Calculations on the formation of SiF(OH)3 and Al(OH)3(H2O) from HF and Si(OH)3(OAl(OH)2(H2O)) in an aqueous medium (1 M in pure H2O, no dissociation, no explicit solvent waters) with ωB97M-V/C-PCM//B3LYP-D4 (remark: checked against only a few measurements) yield a Gibbs energy of reaction at 25 °C of -8.9 kJ/mol.